Simulation summary

rhombohedral Cs2K2HgAs2 (R-3m), neutral Hg_As defect, 28-atom cell, from the pure elements
functional: HSE
remark: doubtful: it includes the strain energy of another functional's geometry
formation energy: 1.8 eV

trigonal Ni2In3 (P-3m1)
functional: HSE
density of states within about 0.4 eV of the Fermi energy: 0.270 states/eV per atom

monoclinic Ti4TaRu (C2/m), (010) face, 4.5 Å film
functional: r2SCAN+D3(BJ)+SOC
work function: 4.3 eV

Fe2Co (Fmmm), (001) surface, 11.9 Å film
functional: r²SCAN
remark: doubtful: it includes the strain energy of another functional's geometry
surface energy: 2.7 J/m^2

tetragonal Ti2TaSi2 (P4/mbm), (100) face, 10.0 Å film
functional: r²SCAN
surface energy: 2.8 J/m^2

tetragonal TiAu2Cu (P4/mmm)
functional: GGA-PBEsol
density of states within about 0.2 eV of the Fermi energy: 0.629 states/eV per atom
Fermi velocity averaged over the Fermi surface: 4.439 10⁵ m/s
spin polarisation of the electronic states near the Fermi level: 1.92 %
G_VRH: 33.30 GPa
E_VRH: 93.32 GPa
elastic constant C11: 169.6 GPa

orthorhombic MoRuAl4 (Cmmm)
functional: PET-OMAD-S (machine-learned potential)
remark: without LO-TO splitting
highest-frequency Γ mode without LO–TO splitting: 369 cm-1

tetragonal MgLa2Ir3Ga4 (P-4m2)
functional: GGA-PBEsol
density of states within about 0.4 eV of the Fermi energy: 0.667 states/eV per atom

monoclinic WSn3S5Se3 (Cm), Bi_S defect (site 1 of 3), 1 in 10
functional: HSE
ΔE_sub: 0.2 eV

orthorhombic MgScNi (Cmcm)
functional: HSEsol
computed bandgap: 0.0 eV

tetragonal Ti2WAl (P4/mmm)
functional: PBEsol+DMFT
largest local d moment surviving at long times in the paramagnet: 0.034 μB
max. instantaneous d moment: 1.611 μB

post-perovskite NaZnF3 (Cmcm), neutral V_F defect (site 2 of 2), 30-atom cell, from the pure elements
functional: HSE
remark: doubtful: it includes the strain energy of another functional's geometry
formation energy: 5.7 eV

monoclinic Ge3Si (P21/m), (100) face, 13.7 Å film, hydrogen-capped
functional: LDA
E_vac − E_CBM: 3.9 eV

trigonal Zr3IrRhNiAl3 (P3), neutral Al_Zr defect, 27-atom cell, from the pure elements
functional: r²SCAN
formation energy: 1.1 eV

monoclinic Zr4ZnIn (C2/m), (110) face, 10.9 Å film
functional: HSE
computed bandgap: 0.0 eV

trigonal NiAuIn2 (P-3m1), (10-10) face, 3.6 Å film
functional: BEEF-vdW
density of states within about 0.2 eV of the Fermi energy: 0.560 states/eV per atom